B2O10Pb4S (P21/c), r2SCAN-optimized structure by HLE17 => computed direct band gap 4.21 eV; vs experimental value: band gap 4.03 eV (monoclinic)
AuITe (P21/c) by vdW-DF3-opt2 => E_f -0.09 eV/atom
rhombohedral perovskite AlLaO3 by r2SCAN0 => computed direct band gap 6.47 eV; vs experimental value: band gap 5.6 eV (perovskite)
perovskite KNiF3 (Pm-3m) by PBEsol => lattice constant a 3.977 Å; vs experimental value: a = 4.012 Å (cubic perovskite, X-ray diffraction)